ωB97M-V/SMD//B3LYP-D4 run on oxidation of the Al–As bond in the AlAs cluster model AlCl₂(H₂O)-AsH₂ by Br₂ in aqueous solution, stepwise oxidative pathway, 1 M etchant, 3 added explicit waters (remark: this method missed its lab check; no saddle was found, so a constrained structure stands in for it; includes the metal's uptake of water; the metal may hold too few waters) finished: electronic energy of the first transition state relative to the separated reactants (As-Br forms and Br-Br breaks) = -46.0 kJ/mol
ωB97M-V/SMD//B3LYP-D4 run on the aqueous cleavage of the Si-N bond of SiF3-N(SiH3)2 (a cluster model of silicon nitride) by acetic acid, 3 further explicit waters, etchant at 1 mol/L, associative path (remark: this method missed its lab check; no saddle was found, so a constrained structure stands in for it) finished: electronic energy of the first saddle point (Si–O bond formation) measured from the separated reactants = -29.8 kJ/mol